LAK + Boltzmann transport with a constant mean free path predicts that Zr9Ni11 (space group I4/m) (r2SCAN structure) (remark: the same calculation in r2SCAN missed its lab check) has an initial slope dρ_H/dB of the ordinary Hall resistivity for B ∥ a at 295 K (negative if electron-like) of 4.47 ×10⁻¹⁰ m³/C, a low-field ordinary Hall coeff. (295 K, B ∥ c, n-type negative) of 8.43 ×10⁻¹⁰ m³/C and an ordinary Hall effect (OHE) coefficient averaged over orientations at 295 K (weak field, negative for electrons) of 5.79 ×10⁻¹⁰ m³/C.
LAK + Boltzmann transport with a constant mean free path predicts that GaRh$_5$Sc$_2$B$_2$ (space group P4/mbm) (r2SCAN structure) (remark: the same calculation in r2SCAN missed its lab check; so anisotropic that a polycrystal's value can lie far from the mean) has an initial slope dρ_H/dB of the ordinary Hall resistivity for B ∥ a at 295 K (negative if electron-like) of 13.7 ×10⁻¹⁰ m³/C, a low-field ordinary Hall coeff. (295 K, B ∥ c, n-type negative) of 11.2 ×10⁻¹⁰ m³/C and an ordinary Hall effect (OHE) coefficient averaged over orientations at 295 K (weak field, negative for electrons) of 12.9 ×10⁻¹⁰ m³/C.
r2SCAN + Boltzmann transport with electron-phonon scattering gives RhTe (space group P6$_3$/mmc) (remark: this method missed its lab check on Hall coefficients for a constant mean free path) an initial slope dρ_H/dB of the ordinary Hall resistivity for B ∥ a at 295 K (negative if electron-like) of 0.706 ×10⁻¹⁰ m³/C, a low-field ordinary Hall coeff. (295 K, B ∥ c, n-type negative) of -1.32 ×10⁻¹⁰ m³/C and an ordinary Hall effect (OHE) coefficient averaged over orientations at 295 K (weak field, negative for electrons) of 0.030 ×10⁻¹⁰ m³/C.
PBEsol + Boltzmann transport with a constant mean free path gives Al$_2$SrH$_2$ (space group P-3m1) (r2SCAN structure) (remark: the same calculation in r2SCAN missed its lab check; the mean Hall coefficient's sign depends on the scattering that is assumed) an initial slope dρ_H/dB of the ordinary Hall resistivity for B ∥ a at 295 K (negative if electron-like) of -53.0 ×10⁻¹⁰ m³/C, a low-field ordinary Hall coeff. (295 K, B ∥ c, n-type negative) of 17.3 ×10⁻¹⁰ m³/C and an ordinary Hall effect (OHE) coefficient averaged over orientations at 295 K (weak field, negative for electrons) of -29.6 ×10⁻¹⁰ m³/C.
r2SCAN + Boltzmann transport with a constant relaxation time gives CoBe12 (space group I4/mmm) (r2SCAN structure) (remark: this method missed its lab check on Hall coefficients for a constant mean free path) an initial slope dρ_H/dB of the ordinary Hall resistivity for B ∥ a at 295 K (negative if electron-like) of 7.12 ×10⁻¹⁰ m³/C, a low-field ordinary Hall coeff. (295 K, B ∥ c, n-type negative) of -1.16 ×10⁻¹⁰ m³/C and an ordinary Hall effect (OHE) coefficient averaged over orientations at 295 K (weak field, negative for electrons) of 4.36 ×10⁻¹⁰ m³/C.
r2SCAN + Boltzmann transport with electron-phonon scattering gives Al$_2$Ru$_3$B$_2$ (space group Cmmm) (axes c < a < b) (remark: this method missed its lab check on Hall coefficients for a constant mean free path; the phonons aren't converged) an initial slope dρ_H/dB of the ordinary Hall resistivity for B ∥ a at 295 K (negative if electron-like) of 3.34 ×10⁻¹⁰ m³/C, an ordinary Hall coefficient R$_0$ at 295 K in a weak field parallel to b (negative for electron-like carriers) of 23.0 ×10⁻¹⁰ m³/C, a low-field ordinary Hall coeff. (295 K, B ∥ c, n-type negative) of 7.29 ×10⁻¹⁰ m³/C, an ordinary Hall effect (OHE) coefficient averaged over orientations at 295 K (weak field, negative for electrons) of 11.2 ×10⁻¹⁰ m³/C and a μ$_{Hall}$ (295 K, e-ph scattering only, from direction-averaged quantities) of 25 cm²/Vs.
LAK + Boltzmann transport with a constant mean free path gives Nb (space group Im-3m) (r2SCAN structure) (remark: the same calculation in r2SCAN missed its lab check) a normal Hall coefficient at 295 K (low field, negative for n-type conduction) of 0.945 ×10⁻¹⁰ m³/C.
HSE06 + Boltzmann transport with a constant mean free path predicts that Re$_2$Hf (space group P6$_3$/mmc) (r2SCAN structure) (remark: the same calculation in r2SCAN missed its lab check) has an initial slope dρ_H/dB of the ordinary Hall resistivity for B ∥ a at 295 K (negative if electron-like) of -1.31 ×10⁻¹⁰ m³/C, a low-field ordinary Hall coeff. (295 K, B ∥ c, n-type negative) of 4.05 ×10⁻¹⁰ m³/C and an ordinary Hall effect (OHE) coefficient averaged over orientations at 295 K (weak field, negative for electrons) of 0.477 ×10⁻¹⁰ m³/C.
LAK + Boltzmann transport with a constant relaxation time predicts that Cu$_4$Sc$_3$Ge$_4$ (space group Immm) (r2SCAN structure, axes a < b < c) (remark: the same calculation in r2SCAN missed its lab check on Hall coefficients for a constant mean free path; a component's sign depends on the scattering that is assumed; so anisotropic that a polycrystal's value can lie far from the mean) has an initial slope dρ_H/dB of the ordinary Hall resistivity for B ∥ a at 295 K (negative if electron-like) of 6.59 ×10⁻¹⁰ m³/C, an ordinary Hall coefficient R$_0$ at 295 K in a weak field parallel to b (negative for electron-like carriers) of -1.68 ×10⁻¹⁰ m³/C, a low-field ordinary Hall coeff. (295 K, B ∥ c, n-type negative) of 10.5 ×10⁻¹⁰ m³/C and an ordinary Hall effect (OHE) coefficient averaged over orientations at 295 K (weak field, negative for electrons) of 5.13 ×10⁻¹⁰ m³/C.
LAK + Boltzmann transport with a constant relaxation time gives Ag$_2$LiGe (space group Fm-3m) (r2SCAN structure) (remark: the same calculation in r2SCAN missed its lab check on Hall coefficients for a constant mean free path) a normal Hall coefficient at 295 K (low field, negative for n-type conduction) of 2.03 ×10⁻¹⁰ m³/C.
r2SCAN + SOC + Boltzmann transport with a constant mean free path gives NiTiGe (space group Pnma) (r2SCAN structure, axes b < a < c) (remark: the same calculation in r2SCAN missed its lab check; so anisotropic that a polycrystal's value can lie far from the mean) an initial slope dρ_H/dB of the ordinary Hall resistivity for B ∥ a at 295 K (negative if electron-like) of -153 ×10⁻¹⁰ m³/C, an ordinary Hall coefficient R$_0$ at 295 K in a weak field parallel to b (negative for electron-like carriers) of 56.5 ×10⁻¹⁰ m³/C, a low-field ordinary Hall coeff. (295 K, B ∥ c, n-type negative) of 70.1 ×10⁻¹⁰ m³/C and an ordinary Hall effect (OHE) coefficient averaged over orientations at 295 K (weak field, negative for electrons) of -8.80 ×10⁻¹⁰ m³/C.
r2SCAN + Boltzmann transport with a constant relaxation time predicts that Li2AuTl (space group F-43m) (r2SCAN structure) (remark: this method missed its lab check on Hall coefficients for a constant mean free path; the lattice has imaginary phonons at 295 K in one or more functionals) has a normal Hall coefficient at 295 K (low field, negative for n-type conduction) of 1.28 ×10⁻¹⁰ m³/C.